Calculated properties

SiC (P63mc), Si-site Ga at the Si-core 90° partial (Shockley type, basal plane), 4H polytype, Burgers vector 1/3⟨1-100⟩, line along ⟨11-20⟩, glide plane (0001), core structure: glide set, with the single-period reconstruction, one defect per 12.3 Å of line | HSE06 on r2SCAN geometries (remark: not checked against measurements) | ground-state charge of the core-segregated defect with EF at the middle of the band gap -1 e | most stable charge state in the bulk with the Fermi level at mid-gap -1 e | (+1/-1) transition level above the bulk valence band maximum for the defect at the dislocation core 1.47 eV | bulk defect level (0/-1) above Ev 0.17 eV